ordered Ga0.75Al0.25As (space group I-42m, tetragonal), light: sun, lifetime: 1, gap: HSE06, bands: semilocal; AMSET (on r2SCAN's bands); electron mobility μ_n in the solar cell: 2906.7 cm²/Vs; hole mobility μ_p in the solar cell: 262.3 cm²/Vs
Nb2TaTe5 (space group C2/m, monoclinic); r2SCAN+rVV10 (remark: the magnetic order is undecided); largest atom-resolved magnetic moment: 0.33 Bohr magnetons; magnetization: 0.00 T; abs((N_↑ − N_↓)/(N_↑ + N_↓)) at E_F: 0.00 %; energy by which FM order is favored over the best competing order: 0.0 meV per magnetic atom
V2ZnSi3 (space group C2); r2SCAN (remark: the magnetic order is undecided); magnetic moment per atom: 0.00 μB/atom
CaAlSi4N7 (space group P63mc); HSE06; calculated band gap E_g: 3.48 eV
HfZn2O4 (space group Cc, monoclinic); r2SCAN; V/N: 12.1 Å³ per atom
V2ZnSn2 (space group Pbcm); r2SCAN; largest atom-resolved magnetic moment: 1.89 Bohr magnetons; magnetization: 0.00 T; abs((N_↑ − N_↓)/(N_↑ + N_↓)) at E_F: 0.00 %
YRuGaSb3 (space group Cmce); r2SCAN+rVV10; V/N: 22.9 Å³ per atom
Ga8Co5 (space group I-43m, cubic); LDA; bulk elastic modulus: 178 GPa
MoV2O4 (space group P4122, tetragonal); r2SCAN+U; elastic shear modulus: 47 GPa; Young modulus: 129 GPa
RuAg4O5 (space group P-1, triclinic); HSE06; V/N: 14.4 Å³ per atom
NiNbSi (space group P-62m, hexagonal); r2SCAN; magnetic moment per atom: 0.00 μB/atom
AlBeBON2 (space group R3m, rhombohedral); r2SCAN; bulk elastic modulus: 281 GPa